the surface reaction CH$_{3}$NH_ads → CH$_{3}$N_ads + H_ads on HfN(100), Hf/N termination was studied in rev-vdW-DF2 (remark: this method missed its lab check; the program warned about an electronic state), where its activation energy from the adsorbed reactant equals 1.62 eV.